Computed values

amorphous SiO2 surface at a coverage of 4.1 Si-CH3 groups per nm², surface Si atom (bonded to 3 O, and to C of the adsorbate; 1.2 Å below the adsorbate-free surface's top heavy atom) beside reacted InMe3 (split into C2H6In (on O) and CH3 (on Si)), coverage 0.69 per nm² | PBEsol ΔSCF on r2SCAN+rVV10 geometries (remark: its lab check passed, but had no case like this; one small patch, and a learned potential made the glass; other products may be lower) | BE(Si 2p3/2) relative to E_vac of the surface prior to adsorption (single-line experimental calibration): 107.20 eV | Si 2p3/2 BE shift from the substrate signal: -0.63 eV
bare Si(100) slab with p(2×2) dimer buckling, surface Si atom (bonded to 3 Si, and to Ta of the adsorbate; 0.4 Å below the adsorbate-free surface's top heavy atom) beside intact adsorbed TaCl5, coverage 0.85 per nm² | PBEsol ΔSCF on r2SCAN+rVV10 geometries (remark: its lab check passed, but had no case like this; partly dissociated, with a bond stretched by over 18%; at best metastable, as a reacted form is lower) | BE(Si 2p3/2) relative to E_vac of the surface prior to adsorption (single-line experimental calibration): 104.14 eV | Si 2p3/2 BE shift from the substrate signal: -0.20 eV